Computed values

ordered HfGe0.6Si0.4O4 [I-4] by HSE06 → theoretical Eg 6.31 eV
Sr2MgHfO5 [Ima2] by r²SCAN → ρ 5.79 g/cm^3, energy above the convex hull of competing phases 64 meV per atom, cohesive energy per atom 6.16 eV/atom
SrYSc2Si2S2 [Pmmn] by r²SCAN → incompressibility 84 GPa
CrMn7Si2B3(102) slab [Pmmn] by r²SCAN (remark: on (102), next to Mn) → Ea(N2(g) dissociative adsorption, r2SCAN) 0.31 eV